First-principles data

r2SCAN ΔSCF gives Pt on Ga's site in InGaZnO4 (P2/m) (Ga and Zn ordered in rows, charge -1, atom: Zn with 5 O at 1.89 to 2.45 Å, 3.7 Å from the defect) (remark: such values missed their lab check, which had only other elements) a Zn 2p binding energy shift with respect to the pristine bulk of -0.61 eV, an initial-state component of the zinc 2p XPS chemical shift, referenced to the defect-free host of -0.55 eV and a screening contribution to the Zn 2p binding-energy shift with respect to the pristine crystal of -0.06 eV.